r²SCAN+rVV10 predicts that the reaction O-H* + SiMe(NMe2)3 → O-SiMe(NMe2)2* + HNMe2 (SiMe(NMe2)3 = tris(dimethylamino)(methyl)silane) on methylated amorphous SiO$_2$ with 2.8 Si-CH$_3$/nm² and 1.4 OH/nm² (model of SiOCH) (surface cell area 1.45 nm²) (remark: one patch of a glass that a learned potential made; the slab may have a lower form) has a length of the new Si-O bond in the product of 1.65 Å.

r²SCAN+rVV10 gives the etch step (*Si)2SiF2 + H2O(g) → (*Si)SiF2(OH) + *SiH (H2O breaking the Si-Si back bond; once the site has reacted with 1 F2) on Si(111):F (1 F per top Si) (cell area 1.15 nm²) (remark: an adsorbed atom starts beneath the surface; other bonds change too) a length of the new Si-O bond in the product of 1.62 Å and a length of the new Si-H bond in the product of 1.46 Å.

r²SCAN+rVV10 predicts that the reaction O-H* + SiMe3Cl → O-SiMe3* + HCl (SiMe3Cl = chlorotrimethylsilane) on non-crystalline HfO$_2$ with 6.7 surface OH groups per square nanometer (surface cell area 1.19 nm²) (remark: one patch of a glass that a learned potential made) has a length of the new Si-O bond in the product of 1.64 Å.

r²SCAN+rVV10 predicts that the reaction O-H* + SiMe2(NMe2)2 → O-SiMe2(NMe2)* + HNMe2 (SiMe2(NMe2)2 = bis(dimethylamino)dimethylsilane) on non-crystalline Al$_2$O$_3$ with 7.2 surface OH groups per square nanometer (surface cell area 1.11 nm²) (remark: one patch of a glass that a learned potential made; the slab has a lower form) has a length of the new Si-O bond in the product of 1.65 Å.